CePt2 (space group Fd-3m) | LAK | magnetic moment 0.4 μB per atom
AgGdGe (space group P-62m) | r²SCAN | longitudinal acoustic velocity (v_L) 4.20 km s⁻¹